Simulation summary

Zn6CaO7 in Imm2, No. 44 by rigid-ion Morse (force field) → bulk modulus 133 GPa
Fe2CsO3 in C2/m, No. 12 by PBE+U → lattice constant a 10.51 Å, lattice constant b 6.231 Å, lattice constant c 7.746 Å, β of the conventional cell 116.6 °
Au2HfLi in Fm-3m, No. 225, under an applied pressure of 2 GPa by PBEsol → volume 16.7 Å³ per atom
TiSiC2 in R3m, No. 160 by MACE-MPA-0 (machine-learned potential) → shear modulus (Hill average) 59.36 GPa, Young's modulus (Hill average) 158.3 GPa, elastic constant C11 285.9 GPa, elastic constant C12 155.4 GPa, elastic constant C13 85.44 GPa, elastic constant C33 230.1 GPa
ordered AlP0.25As0.5Sb0.25 in Pmm2, No. 25, +3% (001) biaxial strain, out-of-plane dimension fixed by PET-OMat-S (machine-learned potential) → energy relative to the unstrained cell 18.91 meV/atom, mean in-plane stress, positive in tension 3.888 GPa
CuAu-I ordered In0.5Ga0.5As by PBEsol → lowest optical phonon at the zone centre (negative if imaginary) 57.61 cm⁻¹
Fe2CoPd in R3m, on the lattice of Fe2CoNi by PBE → density of states within about 0.2 eV of the Fermi level 1.226 states/eV per atom, mean Fermi velocity 2.238 10⁵ m/s, largest spin moment on one atom 2.635 μB
NiPt4Mo2Si5 in Pm, No. 6, under uniaxial strain of -1% in the [001] direction by PET-OMat-S (machine-learned potential) → volume 14.8 Å³ per atom